Calculated properties

Within LC-ωPBE-D3(BJ)/SMD//B3LYP-D4 with no outer waters, the aqueous half-reaction [MoF(OH)3(H2O)2] + H⁺ + e⁻ ⇌ [MoF(OH)2(H2O)3] (remark: the same calculation in ωB97M-V/SMD missed its lab check; the method's mean absolute error on like measurements is 0.44 V) is found to have a standard-state reduction potential referenced to SHE of -0.21 V.
Within PBE0-D3(BJ)/SMD//B3LYP-D4 with 12 explicit outer waters, the aqueous half-reaction [PtCl3(OH)(H2O)2] + 2 e⁻ ⇌ [PtCl3(OH)]²⁻ + 2 H2O (remark: the method's mean absolute error on like measurements is 0.19 V) is found to have a standard-state reduction potential referenced to SHE of 0.89 V.
the aqueous half-reaction [MnO3(OH)] + H⁺ + e⁻ ⇌ [MnO2(OH)2] was studied in PBE0-D3(BJ)/SMD//B3LYP-D4 with no outer waters (remark: the same calculation in ωB97M-V/SMD missed its lab check; the method's mean absolute error on like measurements is 0.38 V), where its standard-state reduction potential referenced to SHE equals 1.88 V.
Within r2SCAN-D4/SMD//B3LYP-D4 with no outer waters, the half-reaction [RuF(OH)<sub>2</sub>(H<sub>2</sub>O)<sub>3</sub>]⁺(aq) + H⁺(aq) + e⁻ → [RuF(OH)(H<sub>2</sub>O)<sub>4</sub>]⁺(aq) (remark: the same calculation in ωB97M-V/SMD missed its lab check; the method's mean absolute error on like measurements is 0.26 V) is found to have a standard-state reduction potential referenced to SHE of 0.44 V.
Within LC-ωPBE-D3(BJ)/SMD//B3LYP-D4 with no outer waters, the half-reaction [Mn(OH)<sub>2</sub>(H<sub>2</sub>O)<sub>4</sub>]⁺(aq) + H⁺(aq) + e⁻ → [Mn(OH)(H<sub>2</sub>O)<sub>5</sub>]⁺(aq) (remark: the same calculation in ωB97M-V/SMD missed its lab check; the method's mean absolute error on like measurements is 0.44 V) is found to have a standard-state reduction potential referenced to SHE of 1.14 V.
Within r2SCAN-D4/SMD//B3LYP-D4 with no outer waters and a literature proton hydration energy, the aqueous half-reaction [MoF4(H2O)2] + e⁻ ⇌ [MoF4(H2O)2]⁻ (remark: the same calculation in ωB97M-V/SMD missed its lab check; the method's mean absolute error on like measurements is 0.26 V; a structure keeps a stray imaginary mode) is found to have a standard-state reduction potential referenced to SHE of -0.64 V.
the aqueous half-reaction [MnCl(H2O)5]²⁺ + e⁻ ⇌ [MnCl(H2O)5]⁺ was studied in r2SCAN-D4/SMD//B3LYP-D4 with no outer waters and a literature proton hydration energy (remark: the same calculation in ωB97M-V/SMD missed its lab check; the method's mean absolute error on like measurements is 0.26 V), where its standard-state reduction potential referenced to SHE equals 1.42 V.
Within PBE0-D3(BJ)/SMD//B3LYP-D4 with no outer waters, the aqueous half-reaction [MoO3Cl]⁻ + 2 H2O + H⁺ + e⁻ ⇌ [MoOCl(OH)3(H2O)]⁻ (remark: the same calculation in ωB97M-V/SMD missed its lab check; the method's mean absolute error on like measurements is 0.38 V) is found to have a standard-state reduction potential referenced to SHE of -0.20 V.